Computed values

crystal, case, method, remark, result
interstitial H in amorphous In-Ga-Zn oxide (In:Ga:Zn = 1:1:2), 162-atom sample no. 4, HSE06 + transition-state theory with r2SCAN prefactors, "a learned potential made the glass; the activation energy is too high, to judge by measurements", "log10 defect diffusivity (cm²/s), 400 °C, E_F at conduction band minimum, trapping at q = -1 -12.6"
amorphous In-Ga-Zn oxide (In:Ga:Zn = 3:1:2), "Zn atom (bonded to 5 O at 1.94 to 2.48 Å), defect-free, quenched sample 4", r2SCAN with semicore states, such values missed their lab check; a learned potential made the glass, QCC C_Q for Zn-67 -24.9 MHz
shorted metal-ferroelectric-metal structure of Pca2_1 Hf0.5Zr0.5O2(111) with Ru(0001) as top and bottom electrodes, "6 cation planes thick, ordered alloy, hcp Ru strained to fit the film, abrupt single-domain model, polarization counted from cubic fluorite, polarized from bottom to top, with one added O atom in the bottom electrode, one per 45 Å², neutral cell", LDA on r2SCAN+rVV10 geometries, not checked against measurements, "formation energy of the added O (relative to O2 at 0 K, uncorrected) -0.01 eV"
α-cristobalite SiO2(101) slab bearing 4.9 single silanols (≡Si-OH) per square nanometer of surface, "loss peak (mostly the O-H stretch of hydrogen-bonded OH bonded to Si) in the infrared difference spectrum (after less before, reacting groups only, field normal to the surface, 20 cm-1 line width) of the step Hf-O-H* + SiH3(NiPr2) → Hf-O-SiH3* + HNiPr2 (earlier: HfCl4 binds at O-H and loses Cl as HCl, then H2O replaces the grafted group's Cl with OH, releasing HCl (three times)), lateral cell size 1.6 nm²", r2SCAN+rVV10, not checked against measurements; the product may have lower forms, "integrated IR intensity of a single line as high as the loss peak, per cell 250 km/mol"
gaseous Ir(NH2)⁺, "quartet, cation of: amidoiridium", ωB97X-D3(BJ), -, Ir–N interatomic distance 1.858 angstrom
short-circuited metal-ferroelectric-metal capacitor of P4mm BaTiO3(001) with IrO2-terminated SrIrO3(001) as the metal, "17 cation planes thick, ending in BaO, cubic perovskite SrIrO3 strained to fit the film, abrupt single-domain model, planes counted from the interface that the polarization points away from", r2SCAN+rVV10, not checked against measurements, out-of-plane polar cation–anion displacement in cation layer 1 -0.01 angstrom; out-of-plane polar cation–anion displacement in cation layer 2 0.07 angstrom; out-of-plane polar cation–anion displacement in cation layer 3 0.06 angstrom; out-of-plane polar cation–anion displacement in cation layer 4 0.07 angstrom; out-of-plane polar cation–anion displacement in cation layer 5 0.06 angstrom; out-of-plane polar cation–anion displacement in cation layer 6 0.07 angstrom
(10-10) slab in vacuum with 6 cation layers cleaved from bulk wurtzite ZnO (space group P6_3mc), "in-plane lattice constants optimized, areas taken before relaxation, unpassivated", r2SCAN on r2SCAN+rVV10 geometries, not checked against measurements, "surface energy (mean of both faces) 1.10 J m-2; E − E_bulk(wurtzite, P63mc) 191.8 meV per cation; magnitude of the vacuum potential step across the slab 0.00 eV"
the gas-phase ion-pair formation e⁻ + SiMe2F → SiMe2⁺ + F⁻ + e⁻, -, r2SCAN-D4//ωB97X-D3(BJ), not checked against measurements, thermochemical threshold E_th(0 K) 9.97 eV